compound  system  functional  remark  result
m-Hf0.5Zr0.5O2 (space group P21/c) with substitutional La at 12.5% and Si at 6.25% of cation sites plus charge-compensating vacancies at 3.12% of O sites  fully relaxed Hf13Zr13La4Si2O62 supercell, one special quasi-random structure  r2SCAN+rVV10  -  effective coordination number of lanthanum 6.5; average bond length l_av of La 2.390 angstrom; effective coordination number of hafnium 6.4; average bond length l_av of Hf 2.114 angstrom; effective coordination number of zirconium 6.3; average bond length l_av of Zr 2.139 angstrom
Hf0.5Zr0.5O2:La (6.25 cat%) in the monoclinic P21/c phase with compensating V_O on 1.56% of sites  film constrained in plane to the (001) net of the polar phase, biaxially strained by +2%, own lowest-energy orientation, alloy modeled by one Hf15Zr15La2O63 SQS  r2SCAN+rVV10  -  effective coordination number of lanthanum 6.1; average bond length l_av of La 2.355 angstrom; effective coordination number of hafnium 6.6; average bond length l_av of Hf 2.126 angstrom; effective coordination number of zirconium 6.5; average bond length l_av of Zr 2.137 angstrom
perovskite CaTiO3 with 3 La for Ca and 3 Al for Ti in 8 formula units  one quasi-random cell, stress-free, space group P1  r2SCAN+rVV10  not checked against measurements  La effective coordination number 9.7; maximum displacement of lanthanum atoms from their ideal sites 0.16 angstrom; mean distance between titanium and its coordinating neighbours 1.942 angstrom; minimum Ti bond distance d_min 1.866 angstrom; Ti effective coordination number 5.9; maximum displacement of titanium atoms from their ideal sites 0.10 angstrom
non-polar orthorhombic HfO2 (space group Pbcn) co-doped with 6.25 cat.% La and 3.12 cat.% W  fully relaxed Hf29La2WO64 supercell, one special quasi-random structure  r2SCAN+rVV10  -  effective coordination number of lanthanum 6.3; average bond length l_av of La 2.379 angstrom; effective coordination number of hafnium 5.8; average bond length l_av of Hf 2.083 angstrom; effective coordination number of tungsten 5.5; average bond length l_av of W 1.914 angstrom
charge-compensated La-doped tetragonal Hf0.5Zr0.5O2 (P42/nmc) with La on 12.5% of cation sites and vacancies on 3.12% of O sites  film constrained in plane to the (001) net of the polar phase, biaxially strained by +2%, own lowest-energy orientation, alloy modeled by one Hf14Zr14La4O62 SQS  r2SCAN+rVV10  the tetragonal cell is distorted, and is tetragonal only on average  effective coordination number of lanthanum 7.5; average bond length l_av of La 2.471 angstrom; effective coordination number of hafnium 6.4; average bond length l_av of Hf 2.141 angstrom; effective coordination number of zirconium 6.3; average bond length l_av of Zr 2.151 angstrom
m-ZrO2 (space group P21/c) with substitutional La at 6.25% and Ga at 6.25% of cation sites plus charge-compensating vacancies at 3.12% of O sites  fully relaxed Zr28La2Ga2O62 supercell, one special quasi-random structure  r2SCAN+rVV10  -  effective coordination number of lanthanum 6.9; average bond length l_av of La 2.408 angstrom; effective coordination number of zirconium 6.5; average bond length l_av of Zr 2.137 angstrom; effective coordination number of gallium 4.5; average bond length l_av of Ga 1.951 angstrom
ZrO2:(La,Ta) in the polar Pca2₁ phase, on 3.12% and 3.12% of cation sites respectively  fully relaxed Zr30LaTaO64 supercell, one special quasi-random structure  r2SCAN+rVV10  -  effective coordination number of lanthanum 6.8; average bond length l_av of La 2.369 angstrom; effective coordination number of zirconium 6.7; average bond length l_av of Zr 2.147 angstrom; effective coordination number of tantalum 6.5; average bond length l_av of Ta 2.047 angstrom
charge-compensated La-doped tetragonal ZrO2 (P42/nmc) with La on 6.25% of cation sites and vacancies on 1.56% of O sites  film constrained in plane to the (001) net of the polar phase, biaxially strained by -2%, own lowest-energy orientation, alloy modeled by one Zr30La2O63 SQS  r2SCAN+rVV10  -  effective coordination number of lanthanum 7.2; average bond length l_av of La 2.411 angstrom; effective coordination number of zirconium 6.5; average bond length l_av of Zr 2.141 angstrom; effective coordination number of oxygen 3.3; average bond length l_av of O 2.149 angstrom